Calculated properties

PBEsol gives a substitutional germanium impurity at the bismuth site (Ge_Bi) in BiYO3 [C2/c] (1 of 8 replaced) a net spin magnetic moment per cell of 1 μ_B and a largest local spin magnetic moment μ_spin of 0.155 μ_B.
EAM (force field) predicts that NiPdFe [I4mm] has a softest optical mode frequency at q = 0 (negative if unstable) of 139.2 cm⁻¹.
SCAN+rVV10 predicts that a neutral Sc-on-Y antisite in Y2Sc2BBr5 [C2/m] (30-atom cell, from the pure elements) (remark: doubtful: it includes the strain energy of another functional's geometry) has an energy of formation of 0.3 eV.
r²SCAN predicts that a neutral Sc interstitial in Ca2ScPt7P3 [I-4m2] (26-atom cell) has a largest host-atom relaxation distance of 0.226 Å.
r²SCAN predicts that a (10-10) film of AuCu5 (about 12 Å thick ({11-20} on the underlying hexagonal axes), with Zn for the outermost Cu) has an electronic density of states near the Fermi level (within about 0.2 eV) of 0.361 states/eV per atom.
HSE06 gives ZnBa2O3 [C2/c] (remark: doubtful: it includes the strain energy of another functional's geometry) a heat of formation of -2.3 eV per atom.
r²SCAN predicts that a substitutional gold impurity at the platinum site (Au_Pt) (next to 6 Y) in Ga4Pt13Y6 [Im-3m] (1 of 26 replaced) has a lattice parameter along the a axis of 9.510 Å, an average nearest-neighbor distance at the 6-coordinate dopant site of 2.913 Å and a change in average atomic volume of 0.421 %.
r²SCAN gives a substitutional hafnium impurity at the calcium site (Hf_Ca) in Ga2Pt2CaBa [P-3m1] (1 of 4 replaced) an energy of substitution of -0.1 eV.
r²SCAN gives a substitutional cobalt impurity at the gold site (Co_Au) (site 2 of 2) in AuCsF4 [C2/m] (1 of 4 replaced) a calculated largest energy gap near the Fermi level of 1.098 eV and a calculated E_gap (HOMO-LUMO) of 1.098 eV.
r²SCAN predicts that a neutral In vacancy (site 2 of 3) in ScZr4In5 [P4/mmm] (40-atom cell) has an electronic density of states near the Fermi level (within about 0.4 eV) of 0.664 states/eV per atom.
vdW-DF gives Ba2Mn2As2O [C2/m] a largest local spin magnetic moment μ_spin of 3.835 μ_B.
r²SCAN predicts that a neutral iridium vacancy (V_Ir) in CoIrFe4Si2 [P-4m2] (periodic cell with 32 atoms) has a largest host-atom relaxation distance of 0.168 Å.
r²SCAN predicts that the (10-10) facet of Al3ZnCa3Ge2 [P-62m] (18.1 Å thin film) has an electron work function of 2.9 eV.
HSE12 gives the (100) facet of AgZrHf [P4/nmm] (6.2 Å thin film) a calculated band gap of 0.0 eV.
HSE06 gives the (100) surface of HfWS4 [P21] (11.3 Å film) (remark: doubtful) a VBM depth below vacuum of 5.3 eV.
PET-OMAD-S (machine-learned potential) predicts that a substitutional silicon impurity at the gallium site (Si_Ga) in GaInS3 [P61] (1 of 6 replaced) has an energy of substitution of 0.4 eV.
optB86b-vdW gives the (010) facet of CdPb2Se2Te [Immm] (12.1 Å thin film) (remark: doubtful: it includes the strain energy of another functional's geometry) a γ_surf of 0.3 J m-2.
PBEsol predicts that Au5Ni3Co2Fe2 [Cm] has an atomic volume of 13 Å3/atom.
HSE06 predicts that the (101) surface of Hf3Si2 [P4/mbm] (9.6 Å film) has an electron work function of 3.7 eV.
HSE06 predicts that a (0001) slab of Mo2VTi2 (thickness ≈ 14 Å, indices referred to the ordered cell, Sc substituted for the outermost Ti) has an electron work function of 2.8 eV.
LDA gives the (10-10) facet of SnIrNp [P-62m] (12.6 Å thin film) a magnetization M of 1.1 μB per atom.
r²SCAN predicts that a neutral antimony vacancy (V_Sb) (5-fold site) in RhIrLaSb2 [P4/nmm] (periodic cell with 30 atoms) has an electronic density of states near the Fermi level (within about 0.4 eV) of 0.612 states/eV per atom.
LDA predicts that a neutral Sn vacancy in Ag2CuSnSe4 [I-4] (32-atom cell) has an electronic density of states near the Fermi level (within about 0.4 eV) of 0.659 states/eV per atom.
HSE06 predicts that the (010) facet of CdBeSe2 [Pmc21] (13.9 Å thin film) has a calculated band gap of 2.7 eV.